Simulation summary

According to r2SCAN+rVV10, a Zn atom (bonded to 2 C) of gaseous diethylzinc (ZnEt2) (single molecule in vacuum) has a Zn-C bond distance of 1.93 Å.